ErCl2 (erbium(II) chloride) in R3m, no. 160 by r2SCAN+D4 => energy barrier for interlayer sliding 0.73 meV Å⁻², barrier height for layer gliding (at the higher-barrier gap where there are two) 0.73 meV Å⁻²
ScBr2 in P63/mmc, no. 194 by r2SCAN+D4 => energy barrier for interlayer sliding 0.79 meV Å⁻², barrier height for layer gliding (at the higher-barrier gap where there are two) 0.79 meV Å⁻²